Computed values

## clean α-MoO3(010) surface with an adsorbed Mo_4 cluster, putative global minimum, unreacted with the surface
rev-vdW-DF2 results
remark: the same calculation in r2SCAN+rVV10 missed its lab check; an atom lies within the surface; includes a change of depth between the clusters; a larger cell may hold a lower, longer shape
energy required to break up into separate 2- and 2-atom clusters on the surface: -1.07 eV

## a 4-atom Mn cluster on bare InP(110), lowest form found, unreacted with the surface
rev-vdW-DF2 results
remark: the same calculation in r2SCAN+rVV10 missed its lab check; an atom lies within the surface; includes a change of depth between the clusters; rests on an intact structure that is metastable against reacting with the surface; its magnetic state differs between methods
energy required to break up into separate 2- and 2-atom clusters on the surface: 1.18 eV